DFT results

[GGA-PBE] AuCdSn₂ (P6̄m2), P-6m2 order with 25% unlike pairs (remark: doubtful): relative energy vs. the P6̄m2 ordering with 50% heteroatomic pairs = 8.013 meV/atom